According to SevenNet-l3i5 (machine-learned potential), Zn2Cd2Mg2SO5 (Cm) has a cell volume per atom of 15.1 A^3/atom.
According to PBEsol+D3, a sheet of Janus SnSSe (P3m1) (3 layers) (remark: doubtful) has a VBM depth below vacuum of 6.65 eV.